Crystal	Case	Theory	Remark	⁶⁷Zn quadrupolar coupling constant C_Q [MHz]
low-density amorphous InGaZnO4 (5.53 g/cm³)	Zn atom (bonded to 4 O at 1.94 to 2.02 Å) (the higher in coupling of 2 such), defect-free, quenched sample 7	HSE06 on r²SCAN geometries	such values missed their lab check; a learned potential made the glass	23.1